{"formula": "Y2Au3GaAl4", "sg": "P-4m2", "xc": "DFT-r2SCAN", "bulk modulus [GPa]": 107}
{"formula": "Ni5PdP2", "sg": "Immm", "xc": "DFT-r2SCAN", "bulk modulus [GPa]": 194}
{"formula": "Ba2Sr3Mg4", "sg": "P-3m1", "xc": "DFT-r2SCAN", "bulk modulus [GPa]": 16}
{"formula": "Sc2WSi2", "sg": "P4/mbm", "xc": "DFT-r2SCAN", "bulk modulus [GPa]": 141}
{"formula": "Ba2Mg2Zn3", "sg": "C2/m", "xc": "DFT-r2SCAN", "bulk modulus [GPa]": 27}
{"formula": "Fe2Ge", "sg": "Pnma", "xc": "DFT-r2SCAN", "bulk modulus [GPa]": 111}
{"formula": "Ti2Ni2GeSb", "sg": "I-42d", "xc": "DFT-r2SCAN", "bulk modulus [GPa]": 148}
{"formula": "CaNb2O6", "sg": "C2/m", "xc": "DFT-r2SCAN", "bulk modulus [GPa]": 103}